Simulation summary

RbFeGaF6 (space group P312) (+3.6% shear strain between [0001] and [1-100]) was studied in HSE06 (remark: doubtful: the cells may differ in a second way, such as a distortion that only some of them made, so their differences needn't come from the stated change), where its elastic strain energy equals 0.735 meV per atom.